Calculated properties

PET-OMat-S (machine-learned potential) predicts that CrAg3Te4 [P-43m] has a polycrystalline P-wave velocity of 2.810 km/s, a speed of sound (shear waves, polycrystal) of 1.642 km/s and a Debye temperature (elastic) of 165.6 K.
revPBE0 gives Ga4 Mn1 Re3 Si4 [No. 107] (ε_[110] = +3%, uniaxial) a calculated minimum vertical band gap of 1.515 eV.
PBEsol gives stannite-type Cu₂CdSnSe₄ (remark: without LO-TO splitting) a maximum zone-center phonon frequency (no LO-TO splitting) of 224 1/cm.
HISS gives Al2 Mn1 Pb1 [No. 139] a calculated electronic band gap of 0.0 eV.
HSEsol predicts that Pd2 Y1 Zn1 [No. 123] has a N(E) within ~0.2 eV of E_F of 0.234 states/eV per atom and a mean Fermi velocity ⟨v_F⟩ of 8.748 10⁵ m/s.
PET-OMAD-S (machine-learned potential) predicts that Al2 Ga1 N1 P2 [No. 156] has a ΔE_f of -0.5 eV per atom.
HSE06 gives Ge7 S2 Se2 Te3 [No. 166] a calculated minimum vertical band gap of 0.485 eV.
PET-OMat-S (machine-learned potential) gives Ga3 Mn1 Ru4 [No. 166] (in the MnCo₄Ga₃ lattice) (remark: without LO-TO splitting) a maximum zone-center phonon frequency (no LO-TO splitting) of 309 1/cm.